Calculated properties

- InGaZnO4 (amorphous, bare surface), surface Ga atom (bonded to 4 O; 1.2 Å below the surface's top heavy atom; one of 4 alike): HSE06 ΔSCF on r2SCAN+rVV10 geometries (remark: its lab check passed, but had no case like this; one small patch, and a learned potential made the glass) Ga 2p3/2 CLS relative to the substrate component 0.15 eV